Compound  Case  Method  Remark  Aluminum 2p3/2 core-electron binding energy shift (ΔCEBE) from the same level in the substrate [eV]
(0001)-oriented α-Al<sub>2</sub>O<sub>3</sub> with its surface hydroxylated to 15.3 bridging OH per nm²  surface Al atom (bonded to 5 O; 1.4 Å below the adsorbate-free surface's top heavy atom) beside the adsorbed product of the step OH* + EtSH → SEt* + H2O, coverage 0.73 per nm²  PBEsol ΔSCF on r²SCAN+rVV10 geometries  its lab check passed, but had no case like this; the product may have lower forms  0.42